Calculated properties

| crystal | space group | case | theory | result |
|---|---|---|---|---|
| TaNb4Ge3 | C2/c | - | PBEsol | density of states N(E) averaged over approximately E_F ± 0.4 eV 0.547 states/eV per atom |
| monoclinic HfZr4In | P2/m | - | TM | density of states N(E) averaged over approximately E_F ± 0.4 eV 1.161 states/eV per atom |
| tetragonal LaMnSiN | P4/nmm | Fe_Mn center, 1 in 8 | r2SCAN | density of states N(E) averaged over approximately E_F ± 0.4 eV 0.489 states/eV per atom; spin polarization around the Fermi energy -27.19 %; M_tot per cell 15.79 μ_B; maximum local spin moment 2.491 μ_B |
| orthorhombic La2PtCu3Al4 | C222 | Sn_Al center (site 2 of 3), 1 in 12 | HSE06 | density of states N(E) averaged over approximately E_F ± 0.4 eV 0.502 states/eV per atom |